Calculated properties

Formula & Space group & Case & lab value & Theory & Result \\
\hline
Nb3Mo2 & I4/mmm & - & - & r²SCAN & ρ_calc 9.23 g/cm^3; cohesive energy of the solid 6.23 eV per atom; DOS at the Fermi level 0.63 per eV per atom \\
Li3(N3)Br2 & C2/m & - & - & r²SCAN & ρ_calc 2.89 g/cm^3; energy above the lowest-energy combination of other phases 31 meV atom⁻¹ \\
Cu3Be4As & Im-3m & - & - & r²SCAN & ρ_calc 6.00 g/cm^3; energy above the lowest-energy combination of other phases 251 meV atom⁻¹; cohesive energy of the solid 3.61 eV per atom; DOS at the Fermi level 0.13 per eV per atom \\
SnSb2Te4 & R-3m & - & density = 6.493 g/cm³ (trigonal, calculated from lattice parameters) & r2SCAN+rVV10 & ρ_calc 6.37 g/cm^3; energy above the lowest-energy combination of other phases 1 meV atom⁻¹; cohesive energy of the solid 2.90 eV per atom \\
SrPt3P & P4mm & - & - & r²SCAN & ρ_calc 12.74 g/cm^3; cohesive energy of the solid 5.37 eV per atom; DOS at the Fermi level 0.63 per eV per atom \\
BeNF7 & R3m & - & - & optB86b-vdW & ρ_calc 2.12 g/cm^3; energy above the lowest-energy combination of other phases 67 meV atom⁻¹ \\
GaAlSe2 & R3m & - & - & r2SCAN+rVV10 & ρ_calc 4.27 g/cm^3; energy above the lowest-energy combination of other phases 35 meV atom⁻¹; cohesive energy of the solid 3.80 eV per atom \\
NH4(Cl2)Cl & P4/nmm & - & - & optB86b-vdW & ρ_calc 1.53 g/cm^3; energy above the lowest-energy combination of other phases 30 meV atom⁻¹ \\
Ac2NiPo6 & Amm2 & - & - & r2SCAN+rVV10 & ρ_calc 9.72 g/cm^3; energy above the lowest-energy combination of other phases 108 meV atom⁻¹; cohesive energy of the solid 3.89 eV per atom; DOS at the Fermi level 0.38 per eV per atom \\
Ba2TiO4 & Cmcm & - & Ba2TiO4 (P21/c): density = 5.3 g/cm³ (pycnometric) & r2SCAN+rVV10 & ρ_calc 6.05 g/cm^3; energy above the lowest-energy combination of other phases -10 meV atom⁻¹; cohesive energy of the solid 6.32 eV per atom \\
collapsed tetragonal CaFe2As2 & I4/mmm & - & - & PBEsol & ρ_calc 6.36 g/cm^3; DOS at the Fermi level 0.44 per eV per atom \\
Pt4PbSb3 & Imm2 & - & - & r²SCAN & ρ_calc 13.23 g/cm^3; energy above the lowest-energy combination of other phases 2 meV atom⁻¹; cohesive energy of the solid 4.56 eV per atom; DOS at the Fermi level 0.39 per eV per atom \\
PbZnVO4(OH) & P212121 & - & PbZnVO4(OH) (descloizite, Pnma): density = 6.2 g/cm³ & r2SCAN+rVV10 & ρ_calc 6.32 g/cm^3; energy above the lowest-energy combination of other phases -42 meV atom⁻¹; cohesive energy of the solid 4.87 eV per atom \\
LiTe3 & I4/mmm & - & LiTe3 (trigonal, P-3c1): density = 5.53 g/cm³ (X-ray density) & r2SCAN+rVV10 & ρ_calc 5.55 g/cm^3; cohesive energy of the solid 2.66 eV per atom; DOS at the Fermi level 0.245 per eV per atom \\
Na3Ba5Ir & I4mm & - & - & PBEsol & ρ_calc 3.78 g/cm^3; DOS at the Fermi level 0.80 per eV per atom \\
Mg2Zn3Si4As9 & P1 & no spin & - & r²SCAN & ρ_calc 4.24 g/cm^3; cohesive energy of the solid 3.21 eV per atom; DOS at the Fermi level 0.311 per eV per atom \\
Li6GeSi2O9 & Cmc21 & - & - & r²SCAN & ρ_calc 2.90 g/cm^3; energy above the lowest-energy combination of other phases 4 meV atom⁻¹; cohesive energy of the solid 5.21 eV per atom \\
MgSnGeO5 & C2/c & - & - & r²SCAN & ρ_calc 4.76 g/cm^3; energy above the lowest-energy combination of other phases 63 meV atom⁻¹; cohesive energy of the solid 4.99 eV per atom \\
AgNbS2 & R-3m & - & - & r2SCAN+rVV10 & ρ_calc 6.05 g/cm^3; energy above the lowest-energy combination of other phases 38 meV atom⁻¹; cohesive energy of the solid 4.94 eV per atom \\
Sr2MgNi3N3 & Amm2 & - & - & r²SCAN & ρ_calc 4.82 g/cm^3; cohesive energy of the solid 4.26 eV per atom \\
Sr3PbO4 & Pm-3m & - & - & r²SCAN & ρ_calc 6.42 g/cm^3; energy above the lowest-energy combination of other phases 28 meV atom⁻¹; cohesive energy of the solid 4.96 eV per atom \\
Na2NiF4 & Pbam & - & - & r2SCAN+U & ρ_calc 3.65 g/cm^3 \\
tetradymite-type Sb2Te2Se & - & - & - & r2SCAN+D4 & ρ_calc 6.13 g/cm^3; energy above the lowest-energy combination of other phases -10 meV atom⁻¹ \\
NaHgAs & P63/mmc & - & - & r2SCAN+rVV10 & ρ_calc 6.85 g/cm^3; energy above the lowest-energy combination of other phases 23 meV atom⁻¹; cohesive energy of the solid 1.96 eV per atom; DOS at the Fermi level 0.04 per eV per atom \\
LiCo2AlO4 & Cmmm & - & - & r2SCAN+U & ρ_calc 4.96 g/cm^3; energy above the lowest-energy combination of other phases 21 meV atom⁻¹ \\
HgGaAsS & R3m & - & - & r²SCAN & ρ_calc 6.49 g/cm^3; energy above the lowest-energy combination of other phases 32 meV atom⁻¹; cohesive energy of the solid 2.66 eV per atom \\
BaCu2Ga & P63/mmc & - & - & r²SCAN & ρ_calc 6.18 g/cm^3; energy above the lowest-energy combination of other phases 4 meV atom⁻¹; cohesive energy of the solid 3.42 eV per atom; DOS at the Fermi level 0.48 per eV per atom \\
Tl3SbS4 & P-1 & - & Tl3SbS4 (P1): density = 6.45 g/cm³ (X-ray density, X-ray diffraction) & r2SCAN+rVV10 & ρ_calc 6.51 g/cm^3; energy above the lowest-energy combination of other phases -11 meV atom⁻¹; cohesive energy of the solid 3.16 eV per atom \\
anatase TiO2 & I41/amd & - & density = 3.84 g/cm³ (anatase, specific gravity), cohesive energy = 6.5625 eV per atom (anatase, 0 K) & r²SCAN & ρ_calc 3.88 g/cm^3; cohesive energy of the solid 6.78 eV per atom \\
PbMgSe2 & P3m1 & - & - & rev-vdW-DF2 & ρ_calc 5.59 g/cm^3; energy above the lowest-energy combination of other phases 73 meV atom⁻¹ \\
BaPbBr2F2 & P4mm & - & - & r²SCAN & ρ_calc 6.29 g/cm^3; energy above the lowest-energy combination of other phases 15 meV atom⁻¹; cohesive energy of the solid 4.18 eV per atom \\
NaMgZn3P3 & R3m & - & - & PBEsol & ρ_calc 3.70 g/cm^3 \\